DFT results

BaMn(BO₃)₂ (R-3)
functional: r²SCAN+U
E above hull: 21 meV atom⁻¹
ρ_calc: 4.37 g/cm^3